Calculated properties

formula & space group & system & theory & remark & result \\
\hline
oxygen vacancy with incorporated nitrogen near the interface between amorphous HfO$_{2}$ and the amorphous SiO$_{2}$ beneath it & - & 0.3 Å into the amorphous HfO2 from interface 1 & hybrid DFT (HSE06) & one site in one model; this method missed its lab check & +1/-1 trap level above the valence band edge of amorphous HfO$_{2}$ 1.63 eV \\
one H atom on free-standing monolayer h-BN with a single B vacancy & - & at the transition state for passing through & rev-vdW-DF2 on r2SCAN+rVV10 geometries & the top is no saddle, but the path's highest minimum & largest antiparallel local magnetic moment (magnitude, within the PAW sphere) 0.52 μ_B; largest absolute atomic moment inside the PAW augmentation sphere 0.52 μ_B \\
bare GaAs(110) surface & - & C atom (bonded to 2 H, C and Ga; C-C 1.53 Å, C-Ga 1.99 Å; one of 2 alike) of intact adsorbed GaEt3, coverage 0.74 per nm² & PBEsol ΔSCF on r2SCAN+rVV10 geometries & not checked against measurements; at best metastable, as a reacted form is lower & core-level C 1s binding-energy shift relative to C bonded to 2 H, C and Ga in gaseous GaEt3 -1.26 eV \\
bixbyite In2O3 & Ia-3 & C on O's site next to Ti on In's site, in its lowest form at each charge & hybrid DFT (HSE06) & the supercell may bias an open shell's anisotropy; not checked against measurements & lowest (most negative or least positive) strain derivative of the formation energy among defect orientations, (001) biaxial tension, charge state +2, Fermi level at the valence band maximum -63 meV/%; (dE_f/dε_∥)_max over orientations, (001) biaxial strain, tension positive, q = +2, E$_{F}$ = E$_{VBM}$ 81 meV/%; lowest slope of formation energy vs. tensile strain among defect orientations, uniaxial stress along [110], charge +2, Fermi level at the valence band maximum -28 meV/%; max. dE_f/dε over orientations (uniaxial stress ∥ [110], tensile ε > 0, q = +2, E$_{F}$ = E$_{VBM}$) 39 meV/% \\
individual Fe atom on the (10-10) surface of Ru & - & - & r2SCAN+rVV10 & this method missed its lab check on barriers; the search for paths was incomplete; the slab's magnetism may be an artefact & ΔE$_{hop}$, second easiest direction 1.213 eV \\
indium gallium zinc oxide (InGaZnO$_{4}$) & P2/m, no. 10 & complex formed by a lithium dopant on a zinc site and an aluminum dopant on a zinc site, Ga and Zn ordered in rows, charge +1, spin 1/2, about C1 symmetry, nucleus: Ga with 4 O at 1.84 to 1.89 Å, 2.63 Å from the atom with the most spin & PBEsol on HSE06 geometries & - & C$_{Q}$(⁶⁹Ga) -8.32 MHz; integrated spin magnetization in the atom's Voronoi volume -0.002 electrons \\
alpha-cristobalite SiO$_{2}$ (101) surface carrying 4.9 × 10¹⁴ single silanols/cm² & - & band of the Si-O stretch of OH bonded to Si (mixed with the motion of the slab's own bonds; the lower in wavenumber of 2 such; one mode per cell) at the reacting site before the step O-HfCl3* + N2H4 → O-HfCl2(NHNH2)* + HCl (earlier: HfCl4 binds at O-H and loses Cl as HCl), 1.6 nm² cell & r2SCAN+rVV10 & such values missed their lab check in r2SCAN+rVV10 & band position (harmonic approximation) 930 1/cm; harmonic wavenumber with deuterium substituted for hydrogen 908 1/cm \\
(001)-oriented polar orthorhombic HfO$_{2}$ (space group Pca2_1) between short-circuited (110)-oriented tungsten electrodes & - & 8 cation planes thick, bcc W strained to fit the film, abrupt single-domain model, polarization counted from cubic fluorite, polarized from bottom to top, with one O moved from the film's outermost layer into the electrode at the bottom interface, one per 79 Å², neutral cell, planes counted from the interface that the polarization points away from & r2SCAN+rVV10 & not checked against measurements & N(E$_{F}$) in cation plane 7 0.0085 per eV per cation; N(E$_{F}$) in cation plane 8 0.24 per eV per cation \\
tantalum(III) nitride (TaN) & P-62m, no. 189 & diffusion of interstitial argon, on the way Ar takes a site of N and pushes that atom out, in the slowest direction, within the (001) plane & r2SCAN + harmonic transition-state theory & not checked against measurements; the small cell strains the interstitial, raising its energy; the small cell strains the saddle, raising its energy; one saddle of the network is mostly a move of host atoms, with an assumed prefactor; a lower path may have been missed; most of the impurity would be trapped at vacancies, so a measured diffusivity would be lower & log10 diffusivity (m²/s, T = 100 °C) -55.0; log10 diffusivity (m²/s, T = 400 °C) -32.9; log10 diffusivity (m²/s, T = 800 °C) -22.6; diffusion activation energy Q (from the slope of the Arrhenius plot at 400 °C) 3.68 eV; log10 of the diffusion pre-exponential factor D$_{0}$ (m²/s) at 400 °C -5.4 \\
Ga substituted at the Ta position in non-crystalline Ni$_{50}$Ta$_{50}$ & - & mean over sites & RPBE on r2SCAN geometries & the same calculation in r2SCAN missed its lab check; a learned potential made the glass; only 2 sites gave a value; sites were chosen for an easy hop of the host's atom & activation energy offset from tantalum self-diffusion by vacancy hopping (migration energy difference minus vacancy binding energy) -0.02 eV \\
gas-phase dissociation SeMe(NiPr2)⁻ (in loosely held pieces) → SeMe⁻ + NiPr2 & - & - & ωB97M-V//ωB97X-D3(BJ) & not checked against measurements & energy change on dissociation at 0 K 0.48 eV \\
non-crystalline GaF$_{3}$ & - & reaction Ga* + 3 F* + 2 HCOOH(g) → Ga vacancy + GaF(HCOO)2(g) + 2 HF(g) at a top Ga atom (originally bonded to 5 F), 1.39 nm² cell & r2SCAN+rVV10 & this method missed its lab check on which materials etch; one site of one small amorphous model & overall reaction energy per atom removed 2.49 eV \\
a-Ga-Zn-O (cation ratio Ga:Zn = 1:5) & - & O atom (bonded to 4 Zn; 2.53 Å from the defect) at an O vacancy holding two H (charge 0; as two H on metals; the missing O was bonded to 4 Zn; nearest metals Zn at 1.6 Å, Zn at 2.1 Å, Zn at 2.1 Å, Zn at 2.7 Å and Zn at 3.5 Å) & HSE06 on r2SCAN geometries & such values missed their lab check; a learned potential made the glass; includes a lasting rearrangement of the glass & ¹⁷O quadrupolar coupling constant C_Q -2.33 MHz \\
beta-Ga2O3 & C2/m & S on O's site next to a vacancy of O, charge +1, spin 1/2, on the O site with 3 Ga at a mean 1.91 Å and the O site with 3 Ga at a mean 1.91 Å, about C1 symmetry, nucleus: Ga with 5 O at 1.93 to 2.09 Å and 1 S at 2.37 Å, 4.5 Å from the atom with the most spin & hybrid DFT (HSE06) & this charge is never the stable one; the isotropic part lacks core polarization & ⁶⁹Ga isotropic hyperfine coupling 119 MHz; b(⁶⁹Ga) (axial hf term, A∥ = a + 2b) 4.01 MHz \\
C-type scandium sesquioxide & - & molybdenum at an interstitial site & hybrid DFT (HSE06) & a lower state may be missing; less sure for a partly filled d or f shell; the host's gap may be too narrow; this method missed its lab check & trap level E$_{t}$ − E$_{v}$ (5+/4+) 1.33 eV; trap depth E$_{c}$ − E$_{t}$ (5+/4+) 4.39 eV; trap level E$_{t}$ − E$_{v}$ (4+/3+) 1.65 eV; trap depth E$_{c}$ − E$_{t}$ (4+/3+) 4.06 eV; trap level E$_{t}$ − E$_{v}$ (+/0) 4.32 eV; trap depth E$_{c}$ − E$_{t}$ (+/0) 1.40 eV \\
the reaction HCHO* → HCO* + H* on Ir(111) precovered with 2.9 CH2CHCH2 per nm² & - & 1.03 nm² cell & RPBE//rev-vdW-DF2 & the saddle is mainly another motion than the bond's breaking & activation barrier relative to the adsorbed reactant 0.15 eV; activation energy of the reverse reaction from the separately adsorbed products 0.70 eV \\
amorphous mixed oxide of indium, gallium and zinc in the atomic proportions 10:1:1 & - & O atom (bonded to 3 In; to 4 In without the defect; 3.11 Å from the defect) at an O vacancy (charge 0; the missing O was bonded to 3 In and 1 Ga; nearest metals Ga at 1.7 Å, In at 1.9 Å, In at 2.4 Å, In at 2.9 Å and In at 3.5 Å) & LAK on r2SCAN geometries & such values missed their lab check; a learned potential made the glass & ¹⁷O quadrupolar coupling constant C_Q 3.06 MHz \\
amorphous Ga-Zn oxide (Ga:Zn = 5:1) & - & O atom (bonded to 3 Ga at 1.84 to 2.03 Å) (the lower in coupling of 2 such), defect-free, quenched sample 4 & r2SCAN with semicore states & such values missed their lab check; a learned potential made the glass; the sign means little, as η is near 1 & ¹⁷O quadrupolar coupling constant C_Q -4.32 MHz \\
(0001) surface of rhenium carrying 1.0 O per nm² on the terrace & - & etch step *Re + *O → ReO(g) (the Re is an adatom, and takes O from the terrace), 1.05 nm² cell & transition-state theory on RPBE//r2SCAN+rVV10 & not checked against measurements; the products lie above the transition state & log10 of the rate constant for crossing the barrier (in s⁻¹) at 25 °C -10.5; log10 of the rate constant for crossing the barrier (in s⁻¹) at 250 °C -0.1; log10 of the rate constant for crossing the barrier (in s⁻¹) at 600 °C 5.4 \\
zinc-blende GaP & F-43m & S on P's site next to a vacancy of Ga, charge -1, spin 1/2, about Cs symmetry, nucleus: S with 3 Ga at 2.34 to 2.35 Å, part of the defect, 3.77 Å from the atom with the most spin & hybrid DFT (HSE06) & the isotropic part lacks core polarization & smallest-magnitude principal component of A(³³S) -0.67 MHz; ³³S A-tensor eigenvalue with the middle absolute value -1.46 MHz; sulfur-33 hyperfine interaction principal value of greatest magnitude -1.70 MHz \\
molybdenum monocarbide (MoC) & P-6m2, no. 187 & Ga impurity, rich limits set by the pure elements or spontaneous vacancies, ignoring other compounds & DFT (r2SCAN) & this method missed its lab check; this route is in doubt & equilibrium E$_{a}$ for Mo-vacancy-assisted diffusion from the ground-state site, Mo-rich 8.10 eV; Q (V_Mo mechanism, equilibrium, C-rich, from the most stable site) 7.67 eV \\
a-In-Zn-O (cation ratio In:Zn = 1:1) & - & O atom (neighbours Zn at 1.99 Å (which has 4 O), Zn at 2.01 Å (4 O), In at 2.01 Å (3 O); 3.89 Å from the defect) at an O vacancy holding one H (charge 0; as H on metal; the missing O was bonded to 1 In and 2 Zn; nearest metals Zn at 1.6 Å, In at 2.1 Å, Zn at 2.3 Å, In at 2.9 Å and Zn at 3.4 Å) & HSE06 on r2SCAN geometries & not checked against measurements; a learned potential made the glass; this form is never the stable one in HSE06 & ¹⁷O isotropic hyperfine coupling constant -19.3 MHz; ¹⁷O hyperfine principal value (smallest in magnitude) -5.8 MHz; intermediate-magnitude principal value of the ¹⁷O hyperfine tensor -6.5 MHz; ¹⁷O hyperfine principal value (largest in magnitude) -45.6 MHz \\
cyclo[CH$_{2}$CH$_{2}$CH$_{2}$CHCH]* → cyclo[CH$_{2}$CH$_{2}$CHCHCH]* + H* on Al/Ru-terminated RuAl(110) & - & - & rev-vdW-DF2 & - & C-H separation at the saddle point for the dissociating bond 1.48 Å; ν$_{imag}$ of the transition state (magnitude, slab frozen) 726 1/cm; net adsorbate charge at the transition state from Bader analysis -0.39 e; ΔE$_{ZPE}$‡ for the forward reaction -0.13 eV \\
clean Cu(100) & - & ordered monolayer of the thiol C11H22S (R-SH → RS* + ½ H2, R = undec-10-enyl) & optB88-vdW on rev-vdW-DF2 geometries & this kind of calculation missed its lab check; without the metal adatoms that real thiolates bind & most stable coverage by energy per molecule (among 3.94, 4.51 and 5.26) 3.94 molecules/nm² \\